formula & space group & case & functional & result \\
\hline
N$_{4}$NbTaZr$_{2}$ & Cm, monoclinic & 1 + 1 superlattice & r2SCAN meta-GGA & density 9.408 g/cm3; mean nearest-neighbor separation 2.221 Å; a-axis length 12.26 Å; lattice parameter b 3.068 Å; length of lattice vector c 5.331 Å; angle between the a and c axes of the conventional cell 115.6 deg \\
SnSi2GeO8 & P-4m2 & 2 + 2 superlattice & DFT (PBEsol) & density 2.527 g/cm3; mean nearest-neighbor separation 1.646 Å; a-axis length 5.559 Å; length of lattice vector c 15.97 Å; average distance between Ge and its 4 nearest neighbours 1.724 Å; average distance between Sn and its 4 nearest neighbours 1.898 Å \\